Simulation summary

[a mean-field microkinetic model on RPBE//rev-vdW-DF2 (worse than guessing on published processes)] Ru thermal ALD on Ru(0001) with Ru(chd)(CO)3 as the precursor and CH3CH(CH3)OH as the co-reactant, doses: 10 Pa for 2 s then 100 Pa for 10 s, with 5 s purges, chd: 1,3-cyclohexadiene (remark: this model missed its lab check; the model has no sink for the precursor's carbon, so any that stays limits growth; unlimited, CVD-like growth from an endless supply of gas, with solid C favoured): net Ru growth per cycle (400 °C) = 4400 atoms/nm²